α-cristobalite SiO₂(101) surface with 4.9 single silanol groups per nm², Sb atom (in C2H6NSb; bonded to N, and to O of the surface) of the adsorbed product of the step O-Sb(NMe2)2* + H → O-Sb(NMe2)* + HNMe2 (earlier: Sb(NMe2)3 binds at O-H and loses NMe2 as HNMe2), adsorbate coverage of 0.61 per nm² by r2SCAN+rVV10 (remark: the product may have lower forms) -> internuclear distance of the antimony-nitrogen bond 2.01 angstrom, interatomic distance of the Sb-O bond (adsorbate to substrate) 2.01 angstrom, height relative to the topmost heavy atom of the surface before adsorption 1.4 angstrom
reaction Ru(CH2CHCHCH2)(PhEt)* → Ru(CH2CHCCH2)(PhEt)* + H* on Ru(10-15) precovered with 5.9 NH per nm², 1.69 nm² cell, PhEt: ethylbenzene by optB88-vdW//rev-vdW-DF2 (remark: the same calculation in rev-vdW-DF2 missed its lab check on clean surfaces' barriers; the layer rearranges into a higher form than its reference, and a lower one may exist; the search may have missed a lower arrangement of the layer; it binds differently on the clean surface) -> TS energy shift, covered minus clean surface, gas-referenced 2.47 eV
(110)-oriented aluminum with 6.7 × 10¹⁴ oxygen atoms/cm² added to its bare surface, recoil ejection of Al from the surface, Al launched straight out along the surface normal, 7×Al-Al + 4×Al-O bonds, 1.75 Å under the highest atom, A = 0.90 nm², T = 0 K by DFT-r2SCAN -> mean d_Al-Al to the surface prior to the kick 2.87 angstrom, mean length of its Al-O bonds to the surface before the kick 1.92 angstrom, net Bader charge of the kicked aluminum atom prior to recoil 2.34 e, avg. Bader charge (bonded Al neighbors, pre-kick) 0.98 e, avg. Bader charge (bonded O neighbors, pre-kick) -1.70 e
amorphous In-Ga-Zn oxide (In:Ga:Zn = 2:1:1), O atom (bonded to 3 In and 1 Ga; 3.56 Å from the defect) at an O vacancy with one H 2.6 Å away (charge -1; as H on metal; the missing O was bonded to 3 In; the metals nearest to the vacant site are In at 1.7 Å, In at 1.8 Å, In at 2.3 Å, In at 3.1 Å and Ga at 3.4 Å) by DFT-r2SCAN (remark: not checked against measurements; a learned potential made the glass; it may ionize in a larger cell; metals trap two of the electrons, and in HSE06 such forms are almost never as stable as charge +1; without the cell's charged background, about 0.2 eV higher per unit of positive charge; with the core hole its sign may differ) -> initial-state O 1s core-level shift (CLS) from the mean O binding energy in the defect-free film 0.39 eV, initial-state oxygen 1s core-electron binding energy minus that of the same atom without the defect -0.08 eV
reaction CH2NH* → CH2N* + H* on η2-CuAl(001) by non-spin-polarized r2SCAN+rVV10//rev-vdW-DF2 (remark: the same calculation in rev-vdW-DF2 missed its lab check; these minima needn't be the lowest) -> forward barrier height from the neighboring reactant-side minimum to the saddle point 1.204 eV, reverse reaction barrier, Eb,rev, from the minimum reached by downhill relaxation from the TS to the product side 0.693 eV
reaction Al(EtCp)I2* → AlI2* + (EtCp)* on Al/Ir-terminated IrAl(110) by rev-vdW-DF2 (remark: this method missed its lab check; an adsorbate's ring lies on the surface, and has nearly left its metal; further bonds break past the saddle) -> ETS − EIS, with the adsorbed reactant as initial state 0.70 eV
a 5-atom Ru cluster on monolayer MoTe2 by r2SCAN+rVV10 (remark: this method missed its lab check; reactions weren't searched for, so a lower one may exist) -> ΔE (surface-bond-breaking vs lowest-energy intact configuration) -8.38 eV
bixbyite-structure In₂O₃(111) surface hydroxylated with 3.4 bridge-bonded OH per nm², reaction O-H* + GaCl3 → O-GaCl2* + HCl (first ligand exchange), 1.78 nm² surface cell by rev-vdW-DF2//r2SCAN+rVV10 (remark: not checked against measurements; other bonds change too) -> reaction energy from separated reactants to separated products -0.89 eV, reaction energy excluding product desorption (separated reactants to adsorbed products) -1.05 eV, E_des of the gaseous product 0.16 eV
rhombohedral LaAlO₃ [R3̄c], Ti-for-Al substitution by DD-RSH-CAM (remark: this method missed its lab check on levels) -> ZPL energy for hole capture by the 0 charge state 4.55 eV, Franck-Condon shift dFC for capture of a hole by a center of charge 0 1.14 eV, mean phonon energy ħω for hole capture at q = 0 87 meV, Huang–Rhys factor (lower bound) for hole capture in the 0 charge state 13.1, classical hole capture barrier from the configuration coordinate diagram (initial charge 0) 2.54 eV, peak emission energy Eem for hole capture at charge 0 (if radiative) 3.41 eV
clean m-HfO₂(1̄11), N atom (bonded to N and C, and to Hf of the surface) of intact adsorbed benzotriazole, adsorbate coverage of 0.76 per nm² by r2SCAN+rVV10 (remark: at best metastable, as a reacted form is lower) -> bond length d(N-N) 1.31 angstrom, internuclear distance of the nitrogen-carbon bond 1.37 angstrom, interatomic distance of the N-Hf bond (adsorbate to substrate) 2.45 angstrom, height relative to the topmost heavy atom of the surface before adsorption 0.9 angstrom
single Ru adatom on bare rutile TiO2(110) by r2SCAN+rVV10 (remark: this method missed its lab check on metal adatoms; the adatom is metastable, as it's lower once it enters or rearranges the surface; depends on the slab's thickness) -> atomic adsorption energy with respect to the isolated atom (negative means binding) -2.569 eV
borosilicate glass with four B to 15 Si (modelled as Si30B8O72), one NH3 molecule, at one cell's bottleneck, in a ring of 7 Si and 7 O atoms, centred 1.85 Å from the nearest atom of the undisturbed glass, closest contact H to O 2.01 Å by r2SCAN+rVV10 (remark: the glass is a bond-switching model; a lower path may be missing) -> length of the activated jump 4.4 angstrom, maximum host-atom displacement between the endpoints of the migration step 1.1 angstrom, single-hop migration barrier from the shallower site (coarser settings) 0.71 eV, single-jump Ea from the more stable side (coarser settings) 1.26 eV